Computed values

Compound; Case; Theory; Lowest optical phonon frequency at Γ (imaginary shown as negative) [cm^-1]
α′-Ag3In; +5.4% shear strain between [110] and [001]; HSE06; 86.18